Calculated properties

A Zn atom (bonded to 4 O; 3.10 Å from the defect) at interstitial H (charge -1; as a hydroxyl; nearest metals Zn at 2.2 Å, Zn at 2.4 Å, In at 2.8 Å, Ga at 2.9 Å and Zn at 3.1 Å) in InGaZnO₄ in the amorphous state was studied in LAK on r2SCAN geometries (remark: such values missed their lab check; a learned potential made the glass; metals trap two of the electrons, and in HSE06 such forms are almost never as stable as charge +1; includes a lasting rearrangement of the glass), where its ⁶⁷Zn quadrupole coupling constant (C_Q) equals 21.1 MHz.